[PET-OMat-S (machine-learned potential)] Mo3VSe3Te5 in P3m1, Al substituting for Mo (site 2 of 3), 1 in 9 (remark: doubtful: it includes the strain energy of another functional's geometry): ΔE_sub = 1.74 eV
[PBEsol+D3(BJ)] Ga3Al3P2As4 in Pmm2, Ge substituting for Ga (next to 3 As and 1 P), 1 in 6 (remark: doubtful: it includes the strain energy of another functional's geometry): ΔE_sub = 1.39 eV
[GGA-PBEsol] beta′-MoO₃ in P2₁/c, No. 14, Lu atom occupying a Mo lattice site (site 1 of 2), 1 in 8 (remark: doubtful: the cell isn't fully relaxed): ΔE_sub = 2.44 eV
[PET-OMat-S (machine-learned potential)] Zr5Fe2Pd in I4/mcm, Mo substituting for Fe, 1 in 8: ΔE_sub = 0.82 eV
[r²SCAN] ordered Sc₀.₅Al₀.₅N in R3m, No. 160, S atom occupying a N lattice site (next to 4 Sc), 1 in 16: ΔE_sub = 1.63 eV
[GGA-PBEsol] α-Ta2C in P-3m1, Ir substituting for Ta, 1 in 18: ΔE_sub = 1.73 eV
[GGA-PBEsol] rutile NiF2 in P42/mnm, Cl substituting for F, 1 in 16: ΔE_sub = 2.07 eV
[r²SCAN] Cu₂GeS₃ in Imm2, No. 44, Sb atom occupying a S lattice site (next to 3 Cu and 1 Ge), 1 in 15: ΔE_sub = 2.07 eV
[r²SCAN] CdBi2 in I4122, Ag substituting for Cd, 1 in 8: ΔE_sub = 0.81 eV
[PET-OMat-S (machine-learned potential)] L12 Ni₃Si, Be atom occupying a Ni lattice site, 1 in 24: ΔE_sub = -0.18 eV
[r2SCAN+rVV10] Pt₃In₂ in P6₃/mmc, No. 194, Fe atom occupying an In lattice site (site 3 of 3), 1 in 16 (remark: doubtful: it includes the strain energy of another functional's geometry): ΔE_sub = 1.47 eV
[r2SCAN+SOC] CaIrO₃ in P6₃22, No. 182, Ga atom occupying an Ir lattice site, 1 in 6: ΔE_sub = -2.57 eV